r²SCAN gives Y4Cd4AlGa3 [Imm2] an avg. distance from Ga to its 3 NNs of 2.673 angstrom. r²SCAN gives AlBa6Ga3Ge2Si2 [P1] an avg. distance from Ga to its 3 NNs of 2.540 angstrom. r²SCAN+rVV10 gives B2GaN3 [Amm2] an avg. distance from Ga to its 3 NNs of 1.826 angstrom.